compound  space group  system  method  remark  result
a-InGaZnO (In:Ga:Zn = 2:1:3)  -  random O atom, defect-free  r²SCAN with a full core hole  such values missed their lab check; a learned potential made the glass  O K-edge XAS centroid (528–548 eV, 1 eV broadening, calibrated to the measured ZnO peak, averaged over the 5 O sites bonded to 2 In, 1 Ga and 1 Zn) 538.65 eV; centroid of the O K-edge X-ray absorption spectrum from 528 to 548 eV, broadened by 1 eV, aligned to the experimental peak of ZnO and averaged over the 8 O sites coordinated by 2 In and 2 Zn 538.33 eV; centroid of the O K-edge X-ray absorption spectrum from 528 to 548 eV, broadened by 1 eV, aligned to the experimental peak of ZnO and averaged over the 6 O sites coordinated by 3 In and 1 Zn 538.27 eV; O K-edge XAS centroid (528–548 eV, 1 eV broadening, calibrated to the measured ZnO peak, averaged over the 4 O sites bonded to 1 In, 1 Ga and 1 Zn) 538.39 eV; O K-edge XAS centroid (528–548 eV, 1 eV broadening, calibrated to the measured ZnO peak, averaged over the 11 O sites bonded to 1 In, 1 Ga and 2 Zn) 538.46 eV; centroid of the O K-edge X-ray absorption spectrum from 528 to 548 eV, broadened by 1 eV, aligned to the experimental peak of ZnO and averaged over the 4 O sites coordinated by 1 In and 3 Zn 538.61 eV
a Si vacancy with added 3 H near the interface of pseudomorphic Si0.5Ge0.5 on Si(001)  -  3.4 Å into the Si from interface 1  HSE06  one site in one model; not checked against measurements  passivation energy ΔE_pass w.r.t. molecular H2 at E_F − E_VBM = E_g/2 in Si0.5Ge0.5 (< 0 if exothermic) -2.05 eV
HfZrO4  No. 7  Ta incorporated on the Hf sublattice adjacent to N incorporated on the O sublattice, polar orthorhombic phase, Hf and Zr in alternate (001) planes, charge +2, on the O site with 2 Hf at 2.04 to 2.13 Å and 1 Zr at 2.17 Å, atom: Ta with 6 O at 1.97 to 2.10 Å and 1 N at 2.13 Å, part of the defect  r2SCAN  -  ground-state Bader charge of Ta 2.88 e
cristobalite-like GeSe2  No. 122  Sr incorporated on the Ge sublattice  r²SCAN+rVV10 with HSE06 band edges  a charge may not be stable  (2+/+) level relative to the valence band maximum 0.35 eV; (2+/+) level's depth below the conduction band minimum 2.03 eV; (+/0) level relative to the valence band maximum 0.48 eV; (+/0) level's depth below the conduction band minimum 1.89 eV
tin at the coincidence-lattice interface of molybdenum (110) with the nitrogen-terminated (111) face of TiN  -  one solute atom per 0.98 nm², matched at 14:13 surface cells, rotated by 0.8°, TiN strained by 0.2% and -2.7%  PBEsol  the same calculation in r2SCAN missed its lab check; an idealized interface, with no sites tried inside the TiN; the fracture surfaces are metastable  solute-induced change in the work of separation per solute atom in the Rice-Wang model, solute on the Mo side after fracture (negative = embrittling) -2.39 eV
In_P near the Al2O3/In-terminated InP(001) interface  -  7.8 Å into the InP from interface 2, the lower cation-terminated (001) face of InP against Al2O3, at a site bonded to 4 In, Fermi level at the VBM of InP, against tetragonal In and black P  HSE06  one site in one model; includes a wider rearrangement of the stack; its depth differs with its charge; a hybrid's energy for a metal is a doubtful reference; not checked against measurements  E_f (q = +4) 1.67 eV
AlI3 adsorbed on Al-terminated Ni2Al3(10-11)  -  -  optB88-vdW//rev-vdW-DF2  the same calculation in rev-vdW-DF2 missed its lab check; some starts fell apart, so it may be short-lived  adsorption energy, with more negative values meaning stronger binding -3.01 eV; formation energy E_f with respect to solid aluminum and gaseous HI and H2 -5.97 eV
GaAs  -  Pt at an interstitial site, net spin 1 μB at charge +1 and 0 μB at charge 0  HSE06  such barriers missed their lab check, and real ones can be far lower  electron capture barrier E_b (classical, CCD, initial charge state q = +1) 2.09 eV
GaN(10-10), with one NH2 on each top Ga and one H on each top N  -  reaction N-H* + SiH3(NiPr2) → N-SiH3* + HNiPr2 (first ligand exchange), 0.99 nm² cell  transition-state theory on rev-vdW-DF2//r²SCAN+rVV10  r2SCAN+rVV10 missed its lab check on barriers; a higher saddle may lie on the way  common logarithm of the rate coefficient in s⁻¹ for reaction from the adsorbed state at T = 100 °C -0.2; common logarithm of the rate coefficient in s⁻¹ for reaction from the adsorbed state at T = 200 °C 2.3; common logarithm of the rate coefficient in s⁻¹ for reaction from the adsorbed state at T = 300 °C 3.8; common logarithm of the rate coefficient in s⁻¹ for reaction from the adsorbed state at T = 400 °C 4.9
clean Mo(110)  -  surface Mo atom (bonded to 10 Mo, and to 2 C and Ni of the adsorbate; 0.2 Å above the adsorbate-free surface's top heavy atom; one of 3 alike) beside intact adsorbed NiCp2, coverage 0.89 per nm²  r²SCAN ΔSCF on r²SCAN+rVV10 geometries  its lab check passed, but had no case like this; partly dissociated, with a bond stretched by over 18%; at best metastable, as a reacted form is lower  E_B(Mo 3d5/2) (E_F = 0, calibrated to one experimental line) 227.84 eV; ΔE_B(Mo 3d5/2) relative to the substrate line -0.06 eV; initial-state Mo 3d5/2 chemical shift referenced to the substrate signal 0.08 eV; relaxation contribution to the Mo 3d5/2 chemical shift with respect to the substrate peak -0.14 eV
Ir/Al(100), single adatom at a close-packed step  -  -  r²SCAN+rVV10  the adatom is metastable, as it's lower once it enters or rearranges the surface  d(Al)_min at the bottom of the step 2.34 Å; absolute Hirshfeld spin moment at the foot of the step 0.00 μ_B
Ga-Zn-O in the amorphous phase (Ga:Zn at. ratio 5:1)  -  O atom (bonded to 3 Ga; 2.45 Å from the defect) at an O vacancy holding one H (charge +1; as H on metal; the missing O was bonded to 3 Ga; nearest metals Ga at 1.6 Å, Ga at 2.0 Å, Ga at 3.0 Å, Ga at 3.1 Å and Zn at 3.3 Å)  r2SCAN  such values missed their lab check; a learned potential made the glass; includes a lasting rearrangement of the glass  ¹⁷O quadrupolar coupling constant C_Q 5.50 MHz; quadrupole asymmetry parameter η 0.78